Calculated properties

We ran PBEsol on HfN (space group P63/mmc, no. 194) (-0.5% biaxial strain in the (0001) plane) (remark: doubtful) and found that its average Fermi velocity is 4.955 10⁵ m/s.
We ran r2SCAN on TiNb (space group Pm-3m, no. 221) (remark: doubtful) and found that its average Fermi velocity is 3.813 10⁵ m/s.
We ran PBE on Cd (space group R-3m, no. 166) (remark: doubtful) and found that its average Fermi velocity is 14.05 10⁵ m/s.
We ran AM05 on ZrVN2 (space group P-6m2, no. 187) (on the lattice of ZrTiN2) (remark: doubtful) and found that its average Fermi velocity is 2.909 10⁵ m/s.
We ran vdW-DF2 on hexagonal close-packed Lu (at 2 GPa) (remark: doubtful) and found that its average Fermi velocity is 2.903 10⁵ m/s.
We ran LDA on YSn2Pb (space group P4/mmm) (remark: doubtful) and found that its average Fermi velocity is 6.020 10⁵ m/s.
We ran PBEsol on L11 NiCu (space group R-3m) and found that its average Fermi velocity is 3.514 10⁵ m/s and its largest local magnetic moment (spin contribution) is 0.206 μB.
We ran PBE on AgIn (space group P4/mmm, no. 123) (+3.6% biaxial strain in the (001) plane) (remark: doubtful) and found that its average Fermi velocity is 11.59 10⁵ m/s and its strain energy E_s is 9.905 meV per atom.
When TaNbAsP (space group Imm2) (+0.75% biaxial strain in the (001) plane) is calculated with vdW-DF, the average Fermi velocity is 3.410 10⁵ m/s.
When zinc blende MnN (+2% biaxial strain in the (110) plane, other dimensions held) is calculated with PBE, the average Fermi velocity is 1.285 10⁵ m/s.
When ordered TiSi0.5Ge0.5 (space group P-6m2, no. 187) is calculated with rSCAN, the average Fermi velocity is 3.971 10⁵ m/s.
When ZrN (space group P63/mmc, no. 194) (+0.75% shear strain between [11-20] and [0001]) is calculated with LDA (remark: doubtful), the average Fermi velocity is 4.664 10⁵ m/s.
When Heusler FeCo2In (space group Fm-3m, no. 225) (+3% biaxial strain in the (001) plane, other dimensions held) is calculated with PBEsol, the average Fermi velocity is 4.861 10⁵ m/s, the largest local magnetic moment (spin contribution) is 2.839 μB, the strain energy E_s is 25.71 meV per atom and the average in-plane stress (tensile positive) is 10.08 GPa.
When TaNbC (space group P3m1, no. 156) (+3% biaxial strain in the (11-20) plane, other dimensions held) is calculated with PBE (remark: doubtful), the average Fermi velocity is 2.673 10⁵ m/s.
When CuTlO2 (space group P4/mmm, no. 123) (at 12 GPa, started as P4/mmm) is calculated with PBE, the average Fermi velocity is 5.461 10⁵ m/s.
We ran LDA on LiInAuSn (space group F-43m) (remark: doubtful) and found that its average Fermi velocity is 8.563 10⁵ m/s.